Calculated properties

crystal	symmetry	case	functional	remark	calculated band gap [eV]
Sr2SbBr	-	slab cut parallel to the (001) plane, thickness ≈ 10 Å, indexed as {100} in the underlying cubic cell, As substituted for the outermost Sb	HSE06	-	1.68
AgAl2In3Se8	P-4	-	HSE06	-	1.23
Pt4NiCo5	Cmmm	-	HSE06	-	0.00
CsLiMgS2	I-4m2	(100) surface, 6.2 Å film	HSE06	-	2.52
Ta4Ru2NiPdSn4	I-4	-	HSE06	-	0.86
Ir2Rh	-	(001) film, about 11 Å thick	HSE06	-	0.00
Hf5VRu4	P4/mmm	(110) surface, 4.5 Å film	PBEsol	not the ground state; doubtful	0.00
Pd2AuCu2	-	slab cut parallel to the (001) plane, ~9 Å thick ({110} of the parent tetragonal lattice), outermost Pd replaced by Zn	HSE06	-	0.00
HfSi3Ge3C7	Cm	-	GW (G₀W₀@r²SCAN)	-	2.16
CeRh2Ge2(1 0 0) surface	I4/mmm	film 4.1 angstroms in thickness	LDA	-	0.00
VRhAs	-	slab cut parallel to the (100) plane, film thickness ~12 Å	optB88-vdW	-	0.00
Ag6Cu(11-20) surface	R-3m	film 7.1 angstroms in thickness	PBEsol	-	0.00